AM05 gives Cu substituting for Ni in Ta2NiAl3 (space group R-3m) (1 in 4) a DOS within ~0.4 eV of EF of 0.500 states/eV per atom.

HSE06 hybrid DFT gives Cu2 Ir1 Ni1 Sc4 (space group R-3m, #166) a DOS within ~0.4 eV of EF of 0.516 states/eV per atom.

HSE06 hybrid DFT gives a Bi atom occupying a Si lattice site (site 2 of 5) in C1 Si4 (space group Imm2, #44) (1 of 40 replaced) a DOS within ~0.4 eV of EF of 0.082 states/eV per atom.

v2-sregTM predicts that Pt substituting for Al (site 2 of 3) in MnAl6 (space group Cmcm) (1 in 24) has a DOS within ~0.4 eV of EF of 0.388 states/eV per atom.

vdW-DF3-opt1 predicts that a Na atom occupying a Ta lattice site (site 2 of 2) in 4Hb-TaSe2 (x_Na = 6.25%) (remark: doubtful: the cells may differ in a second way, such as a distortion that only some of them made, so their differences needn't come from the stated change) has a DOS within ~0.4 eV of EF of 0.521 states/eV per atom.

r2SCAN meta-GGA predicts that the neutral N vacancy (site 2 of 3) in Hf5 N5 Ti1 (space group C2/m, #12) (simulation box of 33 atoms) has a DOS within ~0.4 eV of EF of 0.389 states/eV per atom.

HSE06 hybrid DFT gives Cr1 N4 V2 Zr1 (space group Pmmm, #47) a DOS within ~0.4 eV of EF of 0.116 states/eV per atom, a spin polarisation near the Fermi level of -29.68 %, a G_Hill of 189.8 GPa, a Hill Young's modulus EH of 459.8 GPa, an ω_max(Γ) of the simulation cell of 672.5 cm-1 and a maximum atom-resolved spin moment of 2.606 Bohr magnetons.

DFT (PBEsol) predicts that Bi1 In1 Mg14 (space group P4/mmm, #123) has a DOS within ~0.4 eV of EF of 0.414 states/eV per atom.

r2SCAN meta-GGA predicts that Ta substituting for V (next to 3 N) in V8Ga2C3N3 (space group P-3m1) (12.5% Ta) has a DOS within ~0.4 eV of EF of 0.526 states/eV per atom.

HISS predicts that a P atom occupying a N lattice site (next to 4 Ti and 2 W) in N3 Ti2 W2 (space group I4/mmm, #139) (1 of 15 replaced) has a DOS within ~0.4 eV of EF of 0.260 states/eV per atom.

r2SCAN meta-GGA gives an I atom occupying a Se lattice site (site 1 of 2) in Ge3 Se4 Te1 Y8 (space group R-3m, #166) (1 of 8 replaced) a DOS within ~0.4 eV of EF of 0.279 states/eV per atom.

DFT (PBEsol) gives an In atom occupying a Sn lattice site (site 2 of 3) in Ca1 Pd6 Sn6 (space group C2/m, #12) (1 of 12 replaced) a DOS within ~0.4 eV of EF of 0.428 states/eV per atom.